Simulation summary

With HSE06 with spin-orbit coupling where it matters, at 300 K, we obtain for zinc-blende GaAs [F-43m] a HSE06 hole DOS mass of 0.59 mₑ. Calculations on barium sulfide (Ba2S3) [I4_1md] with HSE06 with spin-orbit coupling where it matters, at 300 K yield a HSE06 hole DOS mass of 4.12 mₑ. Calculations on Zn2NCl [Pna21] with HSE06 with spin-orbit coupling where it matters, at 300 K yield a HSE06 hole DOS mass of 3.29 mₑ. Calculations on hexagonal ZnSe with HSE06 with spin-orbit coupling where it matters, at 300 K yield a HSE06 hole DOS mass of 0.72 mₑ.